SrMgZnF6 (P-31c) by DFT-r2SCAN => phonon free energy at 50 K 48 meV/atom, phonon free energy at 100 K 46 meV/atom, phonon free energy at 200 K 33 meV/atom, phonon free energy at 298 K 12 meV/atom, phonon free energy at 600 K -95 meV/atom, phonon free energy at 1000 K -293 meV/atom
AgI (P6_3mc) by r2SCAN+rVV10 => phonon free energy at 50 K 11 meV/atom, phonon free energy at 100 K 0.0 meV/atom, phonon free energy at 200 K -39 meV/atom, phonon free energy at 298 K -89 meV/atom, phonon free energy at 600 K -288 meV/atom, phonon free energy at 1000 K -613 meV/atom
Mg3ZnO4 (R-3m) by DFT-r2SCAN => phonon free energy at 50 K 68 meV/atom, phonon free energy at 100 K 68 meV/atom, phonon free energy at 200 K 62 meV/atom, phonon free energy at 298 K 49 meV/atom, phonon free energy at 600 K -26 meV/atom, phonon free energy at 1000 K -181 meV/atom
double perovskite LiLa2IrO6 by DFT-r2SCAN => phonon free energy at 50 K 59 meV/atom, phonon free energy at 100 K 57 meV/atom, phonon free energy at 200 K 46 meV/atom, phonon free energy at 298 K 27 meV/atom, phonon free energy at 600 K -69 meV/atom, phonon free energy at 1000 K -252 meV/atom